DFT results

According to GGA-PBEsol, V₂IrC (vanadium iridium carbide) (R3̄m, no. 166) has a K0 of 295 GPa.

According to r²SCAN, the Hf-Ti-Ru compound Hf₂Ti₂Ru (R3̄m, no. 166) has a ρ of 10.21 g cm⁻³, a mean nearest-neighbour distance of 2.672 angstrom, an a-axis lattice constant of 4.628 angstrom, a c-axis lattice parameter of 14.57 angstrom and an average distance from the Hf site to its 14 nearest neighbors of 3.061 angstrom.

At the GGA-PBEsol level, InAl₂NP₂ (P3m1, no. 156) (at 16 GPa) (remark: without LO-TO splitting) shows an ω_max(Γ) of 766 cm⁻¹.

According to r²SCAN, the Y-Sc-Cu-Ga compound YScCu₂Ga₂ (P3̄m1, no. 164) (at 6 GPa) (remark: without LO-TO splitting) has an ω_max(Γ) of 263 cm⁻¹.